DFT results

Within r2SCAN, Na$_{4}$Au$_{2}$SbAs (Amm2) (remark: doubtful: it includes the strain energy of another functional's geometry) is found to have an E$_{mix}$ (ref. Na$_{2}$AuSb and Na$_{2}$AuAs, both Cmcm) of 4.926 meV/atom.